We ran binary-encounter-Bethe (BEB) theory on Hartree-Fock orbitals with an ωB97M-V threshold on gaseous GeMe2(OH)2 (name: dihydroxydimethylgermane) (remark: not checked against measurements) and found that its peak electron-impact total ionization cross section (TICS) is 12.0 Å² and its energy of the electron-impact ionisation cross-section maximum is 81 eV.
When gaseous Fe(OH)(Me-amd) (name: (N,N'-dimethylacetamidinato)(hydroxo)iron) is calculated with binary-encounter-Bethe (BEB) theory on Hartree-Fock orbitals with an ωB97M-V threshold (remark: not checked against measurements; Hartree-Fock's electronic state may differ from DFT's), the peak electron-impact total ionization cross section (TICS) is 18.5 Å² and the energy of the electron-impact ionisation cross-section maximum is 85 eV.
When gaseous PH2(NMe2) (name: (dimethylamino)phosphine) is calculated with binary-encounter-Bethe (BEB) theory on Hartree-Fock orbitals with an ωB97M-V threshold (remark: not checked against measurements), the peak electron-impact total ionization cross section (TICS) is 11.9 Å² and the energy of the electron-impact ionisation cross-section maximum is 71 eV.
We ran binary-encounter-Bethe (BEB) theory on Hartree-Fock orbitals with an ωB97M-V threshold on gaseous BH2(SMe) (name: (methanethiolato)borane) (remark: not checked against measurements) and found that its peak electron-impact total ionization cross section (TICS) is 8.96 Å² and its energy of the electron-impact ionisation cross-section maximum is 68 eV.
When gaseous RuOBr2 (name: dibromooxoruthenium) is calculated with binary-encounter-Bethe (BEB) theory on Hartree-Fock orbitals with an ωB97M-V threshold (remark: not checked against measurements; Hartree-Fock's electronic state may differ from DFT's; a ground state's spin is unsure), the peak electron-impact total ionization cross section (TICS) is 12.7 Å² and the energy of the electron-impact ionisation cross-section maximum is 73 eV.
We ran binary-encounter-Bethe (BEB) theory on Hartree-Fock orbitals with an ωB97M-V threshold on gaseous SiH3Me (name: methylsilane) (remark: not checked against measurements) and found that its peak electron-impact total ionization cross section (TICS) is 7.31 Å² and its energy of the electron-impact ionisation cross-section maximum is 66 eV.
When gaseous SiH3(CH2tBu) (name: (neopentyl)silane) is calculated with binary-encounter-Bethe (BEB) theory on Hartree-Fock orbitals with an ωB97M-V threshold (remark: not checked against measurements), the peak electron-impact total ionization cross section (TICS) is 17.3 Å² and the energy of the electron-impact ionisation cross-section maximum is 72 eV.
When gaseous AlFBr (name: bromofluoroaluminium) is calculated with binary-encounter-Bethe (BEB) theory on Hartree-Fock orbitals with an ωB97M-V threshold (remark: not checked against measurements), the peak electron-impact total ionization cross section (TICS) is 7.53 Å² and the energy of the electron-impact ionisation cross-section maximum is 66 eV.
We ran binary-encounter-Bethe (BEB) theory on Hartree-Fock orbitals with an ωB97M-V threshold on gaseous Ru(dmbd)(CO)3 (name: tricarbonyl(2,3-dimethylbutadiene)ruthenium) (remark: not checked against measurements; Hartree-Fock's electronic state may differ from DFT's) and found that its peak electron-impact total ionization cross section (TICS) is 26.4 Å² and its energy of the electron-impact ionisation cross-section maximum is 83 eV.
When gaseous Mg(vinyl)2 (name: divinylmagnesium) is calculated with binary-encounter-Bethe (BEB) theory on Hartree-Fock orbitals with an ωB97M-V threshold (remark: not checked against measurements), the peak electron-impact total ionization cross section (TICS) is 13.5 Å² and the energy of the electron-impact ionisation cross-section maximum is 64 eV.
When gaseous MoCl3(NCMe)2 (name: bis(acetonitrile)trichloromolybdenum) is calculated with binary-encounter-Bethe (BEB) theory on Hartree-Fock orbitals with an ωB97M-V threshold (remark: not checked against measurements; Hartree-Fock's electronic state may differ from DFT's), the peak electron-impact total ionization cross section (TICS) is 27.2 Å² and the energy of the electron-impact ionisation cross-section maximum is 72 eV.
When gaseous Ni(PF3)4 (name: tetrakis(trifluorophosphine)nickel) is calculated with binary-encounter-Bethe (BEB) theory on Hartree-Fock orbitals with an ωB97M-V threshold (remark: not checked against measurements; its ionization threshold is unsure; Hartree-Fock's electronic state may differ from DFT's), the peak electron-impact total ionization cross section (TICS) is 22.1 Å² and the energy of the electron-impact ionisation cross-section maximum is 124 eV.
When gaseous [AlH3]2 (name: aluminium trihydride dimer) is calculated with binary-encounter-Bethe (BEB) theory on Hartree-Fock orbitals with an ωB97M-V threshold (remark: not checked against measurements), the peak electron-impact total ionization cross section (TICS) is 8.44 Å² and the energy of the electron-impact ionisation cross-section maximum is 56 eV.
We ran binary-encounter-Bethe (BEB) theory on Hartree-Fock orbitals with an ωB97M-V threshold on gaseous Ta(NtBu)(NH2)2 (name: diamido(tert-butylimido)tantalum) (remark: not checked against measurements; Hartree-Fock's electronic state may differ from DFT's) and found that its peak electron-impact total ionization cross section (TICS) is 23.0 Å² and its energy of the electron-impact ionisation cross-section maximum is 74 eV.
We ran binary-encounter-Bethe (BEB) theory on Hartree-Fock orbitals with an ωB97M-V threshold on gaseous SnBr4 (name: tin tetrabromide) (remark: not checked against measurements) and found that its peak electron-impact total ionization cross section (TICS) is 18.5 Å² and its energy of the electron-impact ionisation cross-section maximum is 62 eV.
When gaseous ZrF3(NMe2) (name: (dimethylamido)trifluorozirconium) is calculated with binary-encounter-Bethe (BEB) theory on Hartree-Fock orbitals with an ωB97M-V threshold (remark: not checked against measurements; Hartree-Fock's electronic state may differ from DFT's), the peak electron-impact total ionization cross section (TICS) is 13.1 Å² and the energy of the electron-impact ionisation cross-section maximum is 96 eV.
We ran binary-encounter-Bethe (BEB) theory on Hartree-Fock orbitals with an ωB97M-V threshold on gaseous BCl2(O2CH) (name: dichloro(formato)borane) (remark: not checked against measurements) and found that its peak electron-impact total ionization cross section (TICS) is 11.3 Å² and its energy of the electron-impact ionisation cross-section maximum is 84 eV.
When gaseous Ni(CO)2(NMe3) (name: dicarbonyl(trimethylamine)nickel) is calculated with binary-encounter-Bethe (BEB) theory on Hartree-Fock orbitals with an ωB97M-V threshold (remark: not checked against measurements; its ionization threshold is unsure; Hartree-Fock's electronic state may differ from DFT's), the peak electron-impact total ionization cross section (TICS) is 18.2 Å² and the energy of the electron-impact ionisation cross-section maximum is 94 eV.
We ran binary-encounter-Bethe (BEB) theory on Hartree-Fock orbitals with an ωB97M-V threshold on gaseous AsCl2(SH) (name: dichloro(sulfanyl)arsine) (remark: not checked against measurements) and found that its peak electron-impact total ionization cross section (TICS) is 13.4 Å² and its energy of the electron-impact ionisation cross-section maximum is 66 eV.
When gaseous Ru(allyl)(CO) (name: (allyl)(carbonyl)ruthenium) is calculated with binary-encounter-Bethe (BEB) theory on Hartree-Fock orbitals with an ωB97M-V threshold (remark: not checked against measurements; Hartree-Fock's electronic state may differ from DFT's), the peak electron-impact total ionization cross section (TICS) is 15.9 Å² and the energy of the electron-impact ionisation cross-section maximum is 78 eV.
We ran binary-encounter-Bethe (BEB) theory on Hartree-Fock orbitals with an ωB97M-V threshold on gaseous PdCp(NH2) (name: amido(cyclopentadienyl)palladium) (remark: not checked against measurements; Hartree-Fock's electronic state may differ from DFT's) and found that its peak electron-impact total ionization cross section (TICS) is 18.6 Å² and its energy of the electron-impact ionisation cross-section maximum is 78 eV.
When gaseous BH2(vinyl) (name: vinylborane) is calculated with binary-encounter-Bethe (BEB) theory on Hartree-Fock orbitals with an ωB97M-V threshold (remark: not checked against measurements), the peak electron-impact total ionization cross section (TICS) is 7.27 Å² and the energy of the electron-impact ionisation cross-section maximum is 72 eV.
We ran binary-encounter-Bethe (BEB) theory on Hartree-Fock orbitals with an ωB97M-V threshold on gaseous Co(SiCl3) (name: (trichlorosilyl)cobalt) (remark: not checked against measurements; Hartree-Fock's electronic state may differ from DFT's) and found that its peak electron-impact total ionization cross section (TICS) is 15.7 Å² and its energy of the electron-impact ionisation cross-section maximum is 72 eV.
We ran binary-encounter-Bethe (BEB) theory on Hartree-Fock orbitals with an ωB97M-V threshold on gaseous SiMeF2 (name: difluoro(methyl)silicon) (remark: not checked against measurements) and found that its peak electron-impact total ionization cross section (TICS) is 7.13 Å² and its energy of the electron-impact ionisation cross-section maximum is 90 eV.